Computed values

interstitial H near the interface of nitrided SiO2 on 4H-SiC(11-20), 1.4 Å into the amorphous SiO2 from interface 1, bonded to 1 N at charge +1, bonded to 1 Si at charge -1
functional: HISS
remark: one site in one model; the H stays a proton, with its electrons on the stack's own atoms; its depth differs with its charge; the same calculation in HSE06 missed its lab check
effective correlation energy U for defect charge q = 0: -1.72 eV